First-principles data

We ran DFT (PBE) on Zr5Be (R32, rhombohedral) (remark: doubtful: the cell and its end members may not have kept one structure) and found that its energy of mixing from Be and Zr in the P63/mmc structure is 115.9 meV/atom.